Calculated properties

We ran r²SCAN+rVV10 on 1L phosphorene/ZrC(100) and found that its work of adhesion W_adh for rigid separation is 0.727 J/m2, its interfacial spacing is 2.97 Å, its work function Φ of the contact is 4.091 eV and its shift of the vacuum level caused by the 2D overlayer is 0.432 eV.
When 1L GeS/Sb(0001) is calculated with r²SCAN+rVV10, the work of adhesion W_adh for rigid separation is 0.317 J/m2, the interfacial spacing is 3.155 Å, the work function Φ of the contact is 4.297 eV and the shift of the vacuum level caused by the 2D overlayer is 0.065 eV.
We ran r²SCAN+rVV10 on 1L HfSe₂/RuO₂(110) and found that its work of adhesion W_adh for rigid separation is 0.341 J/m2, its interfacial spacing is 2.365 Å, its work function Φ of the contact is 5.462 eV and its shift of the vacuum level caused by the 2D overlayer is 0.037 eV.
We ran r²SCAN+rVV10 on 1L PtSe₂/Ni(100) and found that its work of adhesion W_adh for rigid separation is 1.862 J/m2, its interfacial spacing is 2.056 Å, its work function Φ of the contact is 5.095 eV and its shift of the vacuum level caused by the 2D overlayer is -0.061 eV.
When monolayer Bi2Te3 on ZrSiTe is calculated with r²SCAN+rVV10, the work of adhesion W_adh for rigid separation is 0.301 J/m2, the interfacial spacing is 3.348 Å, the work function Φ of the contact is 4.891 eV and the shift of the vacuum level caused by the 2D overlayer is 0.005 eV.
When monolayer ZrS3 on Mo(110) is calculated with r²SCAN+rVV10 (remark: the sheet didn't stay whole), the work of adhesion W_adh for rigid separation is 5.545 J/m2, the interfacial spacing is 1.861 Å, the work function Φ of the contact is 4.682 eV and the shift of the vacuum level caused by the 2D overlayer is 0.008 eV.
When 1L phosphorene/Zn(0001) is calculated with r²SCAN+rVV10, the work of adhesion W_adh for rigid separation is 0.539 J/m2, the interfacial spacing is 2.959 Å, the work function Φ of the contact is 4.332 eV and the shift of the vacuum level caused by the 2D overlayer is 0.037 eV.
When 1L SnS₂/Nb(110) is calculated with r²SCAN+rVV10 (remark: the sheet didn't stay whole), the work of adhesion W_adh for rigid separation is 8.414 J/m2, the interfacial spacing is 1.731 Å, the work function Φ of the contact is 4.678 eV and the shift of the vacuum level caused by the 2D overlayer is 1.520 eV.
When 1L h-BN/TiTe₂ is calculated with r²SCAN+rVV10, the work of adhesion W_adh for rigid separation is 0.254 J/m2, the interfacial spacing is 3.621 Å, the work function Φ of the contact is 5.017 eV and the shift of the vacuum level caused by the 2D overlayer is -0.191 eV.
We ran r²SCAN+rVV10 on 1L HfS₂/Nb₂CS₂ and found that its work of adhesion W_adh for rigid separation is 0.273 J/m2, its interfacial spacing is 3.284 Å, its work function Φ of the contact is 5.701 eV and its shift of the vacuum level caused by the 2D overlayer is -0.023 eV.
When monolayer WSi2N4 on Ti3C2Cl2 is calculated with r²SCAN+rVV10, the work of adhesion W_adh for rigid separation is 0.292 J/m2, the interfacial spacing is 3.262 Å, the work function Φ of the contact is 4.749 eV and the shift of the vacuum level caused by the 2D overlayer is -0.018 eV.
When 1L MoSSe (S side down)/Cr(110) is calculated with r²SCAN+rVV10, the work of adhesion W_adh for rigid separation is 2.103 J/m2, the interfacial spacing is 2.05 Å, the work function Φ of the contact is 4.971 eV and the shift of the vacuum level caused by the 2D overlayer is -0.703 eV.
When 1L PtTe₂/AuIn₂(111) is calculated with r²SCAN+rVV10, the work of adhesion W_adh for rigid separation is 0.612 J/m2, the interfacial spacing is 2.685 Å, the work function Φ of the contact is 4.191 eV and the shift of the vacuum level caused by the 2D overlayer is 0.312 eV.
We ran r²SCAN+rVV10 on 1L WSe₂/Td-MoTe₂ and found that its work of adhesion W_adh for rigid separation is 0.273 J/m2, its interfacial spacing is 3.522 Å, its work function Φ of the contact is 4.644 eV and its shift of the vacuum level caused by the 2D overlayer is 0.038 eV.
We ran r²SCAN+rVV10 on 1L HfS₂/Ir(111) and found that its work of adhesion W_adh for rigid separation is 1.250 J/m2, its interfacial spacing is 2.207 Å, its work function Φ of the contact is 5.600 eV and its shift of the vacuum level caused by the 2D overlayer is -0.358 eV.
We ran r²SCAN+rVV10 on 1L WSe₂/Os(101̄0) and found that its work of adhesion W_adh for rigid separation is 1.257 J/m2, its interfacial spacing is 2.403 Å, its work function Φ of the contact is 5.173 eV and its shift of the vacuum level caused by the 2D overlayer is -0.866 eV.